Computed values

crystal & space group & functional & result \\
\hline
HfZr$_{3}$Sn$_{2}$N$_{2}$ & #156 & r²SCAN & per-atom electron population of the occupied Hf(5d) states 2.8; barycentre of the filled part of the Hf 5d band referenced to the Fermi energy -3.47 eV; per-atom electron population of the occupied Zr(4d) states 2.9; barycentre of the filled part of the Zr 4d band referenced to the Fermi energy -2.99 eV; per-atom electron population of the occupied Sn(5s) states 1.4; barycentre of the filled part of the Sn 5s band referenced to the Fermi energy -8.00 eV \\
Na$_{5}$CoO$_{2}$(CO$_{3}$) & #3 & r2SCAN+U & per-atom electron population of the occupied Co(3d) states 7.5; Co 3d-band center vs. VBM (occupied states) -1.70 eV; per-atom electron population of the occupied C(2p) states 1.4; C 2p-band center vs. VBM (occupied states) -7.22 eV; per-atom electron population of the occupied O(2p) states 5.0; O 2p-band center vs. VBM (occupied states) -3.33 eV \\
CaLaMg$_{2}$Sn$_{2}$ & #164 & r²SCAN & per-atom electron population of the occupied Sn(5p) states 3.9; barycentre of the filled part of the Sn 5p band referenced to the Fermi energy -2.37 eV \\
Pd$_{6}$BiTe & #123 & r²SCAN & per-atom electron population of the occupied Te(5s) states 1.8; barycentre of the filled part of the Te 5s band referenced to the Fermi energy -12.30 eV; per-atom electron population of the occupied Te(5p) states 3.9; barycentre of the filled part of the Te 5p band referenced to the Fermi energy -4.94 eV \\